DFT results

compound	symmetry	case	theory	remark	a$_{iso}$(³⁵Cl) [MHz]	anisotropic ³⁵Cl hyperfine parameter b (A∥ = a + 2b) [MHz]
4H-silicon carbide	-	$\mathrm{Al_{Si}}$-$\mathrm{Cl_{C}}$ complex, 4H polytype, charge +1, spin 1/2, on the hexagonal site of C and the hexagonal site of Si, about Cs symmetry, nucleus: Cl with 3 Si at 2.24 to 2.48 Å and 1 Al at 2.30 Å, part of the defect, 2.48 Å from the atom with the most spin	hybrid DFT (HSE06)	the isotropic part lacks core polarization; in a test radical the isotropic part was over 25% off the all-electron value	68.3	1.91
baddeleyite (zirconia)	-	$\mathrm{Cl_{O}}$-$\mathrm{V_{O}}$ complex, charge +2, spin 1/2, on the O site with 3 Zr at a mean 2.09 Å and the O site with 3 Zr at a mean 2.09 Å, about C1 symmetry, nucleus: Cl with 4 Zr at 2.43 to 3.01 Å and 4 O at 2.70 to 2.77 Å, part of the defect, 3.88 Å from the atom with the most spin	r2SCAN on HSE06 geometries	the isotropic part lacks core polarization; in a test radical the isotropic part was over 25% off the all-electron value	37.9	3.91
α-Al2O3	R-3c	Ca on Al's site next to Cl on O's site, charge +1, spin 1/2, about C1 symmetry, nucleus: Cl with 3 Al at 2.13 to 2.24 Å and 1 Ca at 2.51 Å, part of the defect, 6.03 Å from the atom with the most spin	r2SCAN on HSE06 geometries	the isotropic part lacks core polarization; in a test radical the isotropic part was over 25% off the all-electron value	0.73	0.84